formula	space group	case	functional	remark	result
Cu67Zr33 metallic glass (at.%)	-	-	r2SCAN meta-GGA	a learned potential made the glass; the density missed its lab check	Young's modulus 73.826 GPa; mean coordination by solid-angle shells 11.967; mean bond length by solid-angle shells 2.773 Å
Al2AsP	P-4m2	native arsenic interstitial (As_i)	HSE06 hybrid DFT	further charges may be stable	(3+/+) CTL above the VBM 0.18 eV; (+/0) CTL above the VBM 1.12 eV; (+/0) CTL below the CBM 0.80 eV; (0/-) CTL above the VBM 1.17 eV; (0/-) CTL below the CBM 0.75 eV